Task: estimate the diffusion Monte Carlo on cohesion (with LDA's fixed nodes, against r2SCAN+rVV10) result for rhombohedral ordered MgSe<sub>0.5</sub>S<sub>0.5</sub> (R-3m).
Answer: DMC correction to the cohesive energy -0.22 eV/atom

Q: What does diffusion Monte Carlo on cohesion (with LDA's fixed nodes, against r2SCAN) give for rhombohedral Na<sub>2</sub>O<sub>8</sub>S<sub>2</sub>Sr (R-3m)?
A: The DMC correction to the cohesive energy is -0.07 eV/atom.